Calculated properties

* alpha-Al2O3 (R-3c), Zn_Al-Si_Al complex, charge +1, spin 1/2, about C1 symmetry, nucleus: O with 3 Al at 1.86 to 1.95 Å and 1 Zn at 2.07 Å, with the most spin: r2SCAN on HSE06 geometries ¹⁷O quadrupolar coupling constant CQ -2.82 MHz, spin density integrated over the atom's Voronoi cell 0.176 electrons
* monoclinic HfO2 (P21/c), Pd_Hf, charge +2, spin 1, about C1 symmetry, nucleus: O with 3 Hf at 2.03 to 2.19 Å, 2.7 Å from the atom with the most spin: r2SCAN on HSE06 geometries ¹⁷O quadrupolar coupling constant CQ -1.79 MHz, spin density integrated over the atom's Voronoi cell 0.093 electrons
* monoclinic Ga2O3, Au_Ga, charge +1, spin 1/2, on the Ga site with 6 O at a mean 2.00 Å, about C1 symmetry, nucleus: O with 2 Ga at 1.87 to 2.00 Å and 1 Au at 2.00 Å, 2.0 Å from the atom with the most spin: DFT-HSE06 (remark: the sign means little, as η is near 1) ¹⁷O quadrupolar coupling constant CQ 8.41 MHz, quadrupole asymmetry parameter 0.96
* rocksalt MgO, Na_Mg-B_Mg complex, charge +1, spin 1/2, about C1 symmetry, nucleus: O with 6 Mg at 2.10 to 2.17 Å, 2.68 Å from the atom with the most spin: r2SCAN on HSE06 geometries ¹⁷O quadrupolar coupling constant CQ -2.68 MHz, spin density integrated over the atom's Voronoi cell 0.148 electrons